We ran PBE0-D3(BJ)//ωB97X-D3(BJ) on gaseous CBrI3 (name: bromotriiodomethane) and found that its vertical ionization energy is 8.77 eV.

We ran ωB97M-V//ωB97X-D3(BJ) on gaseous ReO2F (name: fluorodioxorhenium) (remark: not checked against measurements) and found that its vertical ionization energy is 10.45 eV, its adiabatic ionization energy is 10.29 eV, its electron affinity at the fixed neutral geometry is 1.92 eV and its EA_adiab is 2.25 eV.

When gaseous GeEt2 (name: diethylgermanium) is calculated with CCSD(T)//ωB97X-D3(BJ) (remark: not checked against measurements), the vertical ionization energy is 8.12 eV, the adiabatic ionization energy is 7.69 eV, the electron affinity at the fixed neutral geometry is 0.54 eV, the EA_adiab is 0.65 eV and the vertical detachment energy of the anion is 0.69 eV.

We ran B2GP-PLYP-D3(BJ)//ωB97X-D3(BJ) on gaseous PbOF2 (name: difluorooxolead) (remark: not checked against measurements) and found that its vertical ionization energy is 11.35 eV, its adiabatic ionization energy is 11.12 eV, its electron affinity at the fixed neutral geometry is 2.57 eV and its EA_adiab is 4.09 eV.

We ran B2GP-PLYP-D3(BJ)//ωB97X-D3(BJ) on gaseous NiOI (name: iodooxonickel) (remark: not checked against measurements; includes a large, rough spin-orbit shift) and found that its vertical ionization energy is 9.62 eV.

When gaseous WOCl3 (name: trichlorooxotungsten) is calculated with r²SCAN-D4//ωB97X-D3(BJ) (remark: not checked against measurements), the vertical ionization energy is 8.21 eV, the adiabatic ionization energy is 7.82 eV, the electron affinity at the fixed neutral geometry is 1.82 eV, the EA_adiab is 2.22 eV and the vertical detachment energy of the anion is 2.69 eV.

We ran B2GP-PLYP-D3(BJ)//ωB97X-D3(BJ) on gaseous BMe2(OH2) (name: aquadimethylboron) (remark: not checked against measurements) and found that its vertical ionization energy is 5.95 eV, its adiabatic ionization energy is 4.55 eV, its electron affinity (adiabatic, anion in loosely held pieces) is 0.45 eV and its VDE (anion optimizes to a loose complex of fragments) is 0.87 eV.

When gaseous BH2(AsH3) (name: (arsine)dihydridoboron) is calculated with PBE0-D3(BJ)//ωB97X-D3(BJ) (remark: not checked against measurements; the neutral has a lower form), the vertical ionization energy is 6.84 eV, the adiabatic ionization energy is 6.66 eV and the AEA with rearrangement upon electron attachment is 3.35 eV.

We ran r²SCAN-D4//ωB97X-D3(BJ) on gaseous Rh(MeCp)(CO)2 (name: dicarbonyl(methylcyclopentadienyl)rhodium) (remark: not checked against measurements) and found that its vertical ionization energy is 7.47 eV, its adiabatic ionization energy is 7.24 eV, its EA_adiab is 0.75 eV and its vertical detachment energy of the anion is 1.37 eV.

When gaseous SnBr2 (name: tin dibromide) is calculated with r²SCAN-D4//ωB97X-D3(BJ) (remark: not checked against measurements), the vertical ionization energy is 9.50 eV, the adiabatic ionization energy is 9.36 eV, the electron affinity at the fixed neutral geometry is 1.52 eV, the EA_adiab is 1.77 eV and the vertical detachment energy of the anion is 1.85 eV.

When gaseous SiH2(NEt2)2 (name: bis(diethylamino)silane (BDEAS)) is calculated with ωB97M-V//ωB97X-D3(BJ) (remark: not checked against measurements), the vertical ionization energy is 7.92 eV and the adiabatic ionization energy is 7.51 eV.

We ran PBE0-D3(BJ)//ωB97X-D3(BJ) on gaseous nOctSH (name: 1-octanethiol) and found that its vertical ionization energy is 8.84 eV and its adiabatic ionization energy is 8.35 eV.

We ran CCSD(T)//ωB97X-D3(BJ) on gaseous Zn(GeH3)Cl (name: chloro(germyl)zinc) (remark: not checked against measurements) and found that its vertical ionization energy is 10.41 eV, its adiabatic ionization energy is 9.77 eV, its EA_adiab is 0.65 eV and its vertical detachment energy of the anion is 1.70 eV.

We ran B2GP-PLYP-D3(BJ)//ωB97X-D3(BJ) on gaseous TeO2F (name: fluorodioxotellurium) (remark: not checked against measurements) and found that its vertical ionization energy is 11.31 eV, its adiabatic ionization potential with rearrangement of the cation is 9.95 eV, its electron affinity at the fixed neutral geometry is 4.08 eV and its vertical detachment energy of the anion is 4.57 eV.

We ran B2GP-PLYP-D3(BJ)//ωB97X-D3(BJ) on gaseous WOBr3 (name: tribromooxotungsten) (remark: not checked against measurements) and found that its vertical ionization energy is 7.80 eV, its adiabatic ionization energy is 7.54 eV, its electron affinity at the fixed neutral geometry is 2.00 eV, its EA_adiab is 2.36 eV and its vertical detachment energy of the anion is 2.58 eV.

When gaseous BClI2 (name: chlorodiiodoborane) is calculated with CCSD(T)//ωB97X-D3(BJ), the vertical ionization energy is 9.53 eV.

When gaseous Si(OMe)3(OEt) (name: ethoxytrimethoxysilane) is calculated with PBE0-D3(BJ)//ωB97X-D3(BJ) (remark: not checked against measurements), the vertical ionization energy is 9.75 eV and the adiabatic ionization energy is 9.24 eV.

When gaseous ZnCl2(SMe2) (name: dichloro(dimethyl sulfide)zinc) is calculated with B2GP-PLYP-D3(BJ)//ωB97X-D3(BJ) (remark: not checked against measurements), the vertical ionization energy is 9.89 eV, the adiabatic IE to a weakly bound cationic complex of fragments is 8.95 eV, the EA_adiab is 0.59 eV and the vertical detachment energy of the anion is 1.82 eV.

We ran PBE0-D3(BJ)//ωB97X-D3(BJ) on gaseous ZnMe(CH2tBu) (name: methyl(neopentyl)zinc) and found that its vertical ionization energy is 8.60 eV.

We ran CCSD(T)//ωB97X-D3(BJ) on gaseous SiF(OH)3 (name: fluorotrihydroxysilane) (remark: not checked against measurements) and found that its vertical ionization energy is 12.56 eV and its adiabatic ionization energy is 11.64 eV.

We ran PBE0-D3(BJ)//ωB97X-D3(BJ) on gaseous TaF5(C2H4) (name: (ethylene)pentafluorotantalum) (remark: not checked against measurements) and found that its vertical ionization energy is 11.79 eV, its electron affinity at the fixed neutral geometry is 0.64 eV, its EA_adiab is 1.78 eV and its vertical detachment energy of the anion is 3.02 eV.

When gaseous Ga(Me-amd) (name: (N,N'-dimethylacetamidinato)gallium) is calculated with ωB97M-V//ωB97X-D3(BJ) (remark: not checked against measurements), the vertical ionization energy is 7.66 eV and the adiabatic ionization energy is 7.32 eV.

We ran ωB97M-V//ωB97X-D3(BJ) on gaseous AlF3(thf) (name: trifluoro(tetrahydrofuran)aluminium) (remark: not checked against measurements) and found that its vertical ionization energy is 11.81 eV, its adiabatic IE to a weakly bound cationic complex of fragments is 10.60 eV, its AEA with rearrangement upon electron attachment is 1.13 eV and its VDE (rearranged anion) is 4.26 eV.

When gaseous InH2(AsH3) (name: (arsine)dihydridoindium) is calculated with B2GP-PLYP-D3(BJ)//ωB97X-D3(BJ) (remark: not checked against measurements), the vertical ionization energy is 6.70 eV, the adiabatic ionization energy is 5.82 eV, the electron affinity at the fixed neutral geometry is 0.71 eV, the EA_adiab is 1.27 eV and the vertical detachment energy of the anion is 1.78 eV.

When gaseous BCl(OH) (name: chloro(hydroxo)boron) is calculated with CCSD(T)//ωB97X-D3(BJ) (remark: not checked against measurements), the vertical ionization energy is 8.67 eV, the adiabatic ionization energy is 7.08 eV, the electron affinity at the fixed neutral geometry is 0.55 eV, the electron affinity (adiabatic, anion in loosely held pieces) is 2.03 eV and the VDE (anion optimizes to a loose complex of fragments) is 4.66 eV.

When gaseous NbF3Cl2 (name: dichlorotrifluoroniobium) is calculated with ωB97M-V//ωB97X-D3(BJ) (remark: not checked against measurements), the vertical ionization energy is 12.62 eV, the adiabatic ionization energy is 10.90 eV, the electron affinity at the fixed neutral geometry is 2.01 eV, the EA_adiab is 2.90 eV and the vertical detachment energy of the anion is 3.45 eV.

When gaseous AlMe2(SH) (name: dimethyl(sulfanyl)aluminium) is calculated with ωB97M-V//ωB97X-D3(BJ) (remark: not checked against measurements), the vertical ionization energy is 9.81 eV, the adiabatic ionization energy is 9.21 eV, the EA_adiab is 0.07 eV and the vertical detachment energy of the anion is 0.94 eV.

When gaseous PtO(OH)2 (name: dihydroxooxoplatinum) is calculated with r²SCAN-D4//ωB97X-D3(BJ) (remark: not checked against measurements), the vertical ionization energy is 9.15 eV, the adiabatic ionization energy is 9.03 eV, the electron affinity at the fixed neutral geometry is 1.23 eV, the EA_adiab is 2.59 eV and the vertical detachment energy of the anion is 3.29 eV.

We ran ωB97M-V//ωB97X-D3(BJ) on gaseous SbH2(SiMe3) (name: dihydrido(trimethylsilyl)antimony) (remark: not checked against measurements) and found that its vertical ionization energy is 8.48 eV and its adiabatic ionization energy is 7.81 eV.

We ran r²SCAN-D4//ωB97X-D3(BJ) on gaseous WCl5 (name: tungsten pentachloride) (remark: not checked against measurements) and found that its vertical ionization energy is 8.40 eV, its adiabatic ionization energy is 8.33 eV, its electron affinity at the fixed neutral geometry is 2.87 eV, its EA_adiab is 3.12 eV and its vertical detachment energy of the anion is 3.30 eV.

We ran r²SCAN-D4//ωB97X-D3(BJ) on gaseous WBr6 (name: tungsten hexabromide) (remark: not checked against measurements) and found that its vertical ionization energy is 9.40 eV, its adiabatic ionization potential with rearrangement of the cation is 9.10 eV, its electron affinity at the fixed neutral geometry is 3.68 eV, its EA_adiab is 3.90 eV and its vertical detachment energy of the anion is 3.87 eV.

When gaseous [AlMe2Cl]2 (name: chlorodimethylaluminium dimer) is calculated with CCSD(T)//ωB97X-D3(BJ), the vertical ionization energy is 9.90 eV and the adiabatic ionization energy is 8.96 eV.